r2SCAN run on HfS₈Sn₃ [R3̄m] finished: calculated band gap E_g = 1.06 eV
LDA run on KAuTe [P63/mmc], Sb substituting for Te, 1 in 8 (remark: doubtful) finished: net spin magnetization integrated over the cell = 0.333 μ_B, maximum site-projected spin moment = 0.034 μ_B
PBEsol run on As₃Ca₂Rh₄Ti [P4̄m2], neutral native Ca interstitial, 30-atom cell finished: density of electronic states g(E) within roughly 0.4 eV on either side of the Fermi level = 0.554 states/eV per atom
r2SCAN run on Br₂Cl₄K₂W [I4/m], neutral W antisite on the Br site, 36-atom cell, from the pure elements finished: ΔE_f = 5.91 eV
SevenNet-0 (machine-learned potential) run on TiCu2Al [Fm-3m], Ni substituting for Cu, 1 in 16 finished: substitution energy = -0.81 eV
AM05 run on CaMgP₂Se₆, neutral Mg antisite on the Se site in a sheet, 30-atom cell (remark: doubtful) finished: ionization potential (IP) = 5.57 eV
PBEsol run on Co₂Ga₅La(010) slab [Immm], 17.1 Å film finished: E_vac − E_F = 4.05 eV
r2SCAN run on CoGeMn [P6₃/mmc], substitutional vanadium on the Mn site, 16.7% V (remark: doubtful) finished: density of electronic states g(E) within roughly 0.4 eV on either side of the Fermi level = 0.624 states/eV per atom, spin polarization ratio near the Fermi energy = -12.23 %, net spin magnetization integrated over the cell = 19.36 μ_B, maximum site-projected spin moment = 3.452 μ_B
r2SCAN run on Ba2CdBi2 [Cmc21], neutral Cd vacancy, 30-atom cell finished: calculated largest energy gap near the Fermi level = 0.420 eV, calculated E_LUMO − E_HOMO = 0.000 eV
HSE06 run on Co₄TaZr [F4̄3m] finished: density of electronic states g(E) within roughly 0.4 eV on either side of the Fermi level = 0.524 states/eV per atom, spin polarization ratio near the Fermi energy = 39.12 %, maximum site-projected spin moment = 1.842 μ_B
PBEsol run on InNbTa(100) slab [I4mm], 6.9 Å film finished: calculated band gap E_g = 0.00 eV
PBEsol run on CTe₂Y₄(001) slab [C2/m], 21.8 Å film finished: E_vac − E_F = 2.90 eV
PET-MAD-S 1.6 (machine-learned potential) run on C₂Hf₂NZr [P3̄m1] finished: volume per atom = 12.5 A^3/atom
HSE06+D3(BJ) run on Bi₂Sb₂SeTe₅ [C2/m], neutral Sb-site vacancy, 40-atom cell finished: calculated largest energy gap near the Fermi level = 0.457 eV, calculated E_LUMO − E_HOMO = 0.000 eV
MACE-MPA-0 (machine-learned potential) run on Co₂Ga₂Y(100) slab [I4/mmm], 8.0 Å film finished: surface formation energy = 1.45 J/m^2
r2SCAN run on Ir₅W₄Zn [P4/mmm] finished: ΔE_f = -0.31 eV/atom